crystal; case; theory; remark; square root of the second central moment of the full EPR spectrum due to In, Ga and H hyperfine interactions [mT]; standard deviation of the full EPR spectrum due to In, Ga and H hyperfine splittings excluding the largest-contributing nucleus [mT]; spin-density participation ratio normalised to a cell of about 170 atoms
amorphous InGaZnO4 of low density (5.24 g/cm³); "O vacancy (charge +1; the missing O was bonded to 2 Ga and 1 Zn; nearest metals Ga at 1.6 Å, Ga at 1.8 Å, Zn at 2.0 Å, Zn at 3.1 Å and Ga at 3.7 Å)"; r²SCAN; "not checked against measurements; a learned potential made the glass; this form is never the stable one in HSE06"; 42.3; 24.7; 0.053